Calculated properties

Compound, Space group, Case, Method, Remark, Result
dry ice (carbon dioxide), -, at 2 GPa, PBEsol, doubtful, hole effective mass (harmonic mean over directions) 4.090 m₀
BeCd6Se7, R3, -, GLLB-SC, -, hole effective mass (harmonic mean over directions) 0.286 m₀
SrCaMgPAs, Cmc21, +3.6% biaxial strain in the (100) plane, r2SCAN, -, hole effective mass (harmonic mean over directions) 0.444 m₀; energy difference ΔE with respect to the unstrained lattice 17.56 meV atom⁻¹; direction-averaged in-plane stress σip (positive for tension) 2.970 GPa
BeF4Na2, "I-42m, tetragonal", -, TASK, -, hole effective mass (harmonic mean over directions) 4.572 m₀
MgS2, "Pa-3, cubic", -, rSCAN, -, hole effective mass (harmonic mean over directions) 0.996 m₀
NiPtO4, P-3m1, -, r2SCAN+rVV10, -, hole effective mass (harmonic mean over directions) 2.552 m₀
Mg3NiO4, Cmmm, -, PBEsol, doubtful, hole effective mass (harmonic mean over directions) 2.764 m₀
Ba2HfO9SrZr2, "P-3m1, trigonal", -, mTASK, doubtful, hole effective mass (harmonic mean over directions) 1.287 m₀